Calculations on the (001) BaTeS3 surface (space group Pnma, No. 62) (S termination above Ba, from the bulk band edges) with HSE06 hybrid DFT yield an ionization potential of 5.23 eV.

Calculations on the (001) ordered Mg0.75Cd0.25Te surface (space group P-4m2, No. 115) (a half layer of Cd termination above Te, from the bulk band edges) with HSE06 hybrid DFT yield an ionization potential of 6.01 eV.

With HSE06 hybrid DFT, we obtain for the (010) MnCaSi2O6 surface (space group C2/c, No. 15) (2 O termination above Ca, from the bulk band edges) an ionization potential of 6.36 eV.

Calculations on the (100) half-Heusler titanium nickel tin surface (space group F-43m, No. 216) (TiSn termination above Ni, from the bulk band edges) with HSE06 hybrid DFT yield an ionization potential of 4.73 eV.

Calculations on the (1-10) LaBN2 surface (space group P-1, No. 2) (N termination above B2N, from the bulk band edges) with r2SCAN meta-GGA yield an ionization potential of 4.24 eV.

With HSE06 hybrid DFT, we obtain for the (110) quadruple perovskite CCTO surface (2 O termination above O, from the bulk band edges) an ionization potential of 7.46 eV.

Calculations on the (11-1) ZnCu2SiSe3S surface (space group Cm, No. 8) (a half layer of Zn termination above S, from the bulk band edges) with HSE06 hybrid DFT yield an ionization potential of 5.74 eV.

Calculations on the (10-10) surface of Mg8ZnN6 (space group P63/mcm) (ending in Mg3N2 over Mg2ZnN2, from the bulk band edges) with HSE06 hybrid DFT yield an ionization potential of 4.74 eV.

Calculations on the (100) surface of indium tantalum fluoride (InTaF6) (space group Fm-3m, No. 225) (F termination above InTaF4, from the bulk band edges) with HSE06 hybrid DFT yield an ionization potential of 7.64 eV.

Calculations on the (10-110) surface of thallium erbium sulfide (TlErS2) (space group R-3m, No. 166) (S termination above TlEr, from the bulk band edges) with HSE06 hybrid DFT (remark: 4f levels left out) yield an ionization potential of 4.91 eV.

Calculations on the (110) surface of silver magnesium indium sulfide (AgMg2InS4) (space group I-42m, No. 121) (Mg2S2 termination above AgInS2, from the bulk band edges) with r2SCAN meta-GGA yield an ionization potential of 6.28 eV.

With r2SCAN+rVV10, we obtain for the (11-20) surface of CdZnSe2 (space group R3m) (ending in CdZnSe2 over CdZnSe2, from the bulk band edges) an ionization potential of 5.79 eV.

Calculations on the (010) beta-bismuth fluoride surface (F termination above BiF, from the bulk band edges) with HSE06 hybrid DFT yield an ionization potential of 9.30 eV.

Calculations on the (010) In2Te2S surface (space group Imm2, No. 44) (InTe termination above S, from the bulk band edges) with HSE06 hybrid DFT yield an ionization potential of 6.29 eV.

Calculations on the (103) BeCu2GeTe4 surface (space group I-4, No. 82) (Cu termination above Te, from the bulk band edges) with HSE06 hybrid DFT yield an ionization potential of 5.61 eV.

Calculations on the (101) surface of In3AlSb4 (space group I-42m) (ending in half a plane of In over Sb, from the bulk band edges) with r2SCAN+rVV10 yield an ionization potential of 4.67 eV.

With HSE06 hybrid DFT, we obtain for the (0001) surface of AgCSO3F3 (space group R-3) (ending in 3 F over C, from the bulk band edges) an ionization potential of 7.87 eV.

Calculations on the (11-23) surface of NdFe3(BO3)4 (space group R32) (ending in O over half a plane of O, Nd, half a plane of B, half a plane of O, O, BO, half a plane of Fe and O, from the bulk band edges) with r2SCAN+U (remark: 4f levels left out) yield an ionization potential of 6.81 eV.

Calculations on the (0001) surface of Ca10V3O12(PO4)3F2 (space group P-6) (ending in half a plane of Ca over 3 O, from the bulk band edges) with HSE06 hybrid DFT yield an ionization potential of 7.06 eV.

Calculations on the (001) surface of ZnAl2Se3S (space group P1) (ending in half a plane of Al over 2 Se, from the bulk band edges) with HSE06 hybrid DFT yield an ionization potential of 6.93 eV.

Calculations on the (100) surface of titanium tin oxide (TiSnO4) (space group Cmmm, No. 65) (O termination above TiSnO2, from the bulk band edges) with HSE06 hybrid DFT yield an ionization potential of 9.32 eV.

Calculations on the (01-18) tin(IV) selenide surface (space group R-3m, No. 166) (Se (out of SnSe2) termination above SnSe (out of SnSe2) and SnSe2, from the bulk band edges) with r2SCAN+rVV10 yield an ionization potential of 6.54 eV.

With r2SCAN+rVV10, we obtain for the (11-1) Al2Ag2Te3S surface (space group C2, No. 5) (S termination above AgAlTe, from the bulk band edges) an ionization potential of 5.68 eV.

With r2SCAN+rVV10, we obtain for the (010) ordered Hg0.25Zn0.75Te surface (space group Pmn21, No. 31) (Zn2Te2 termination above Te, from the bulk band edges) an ionization potential of 5.30 eV.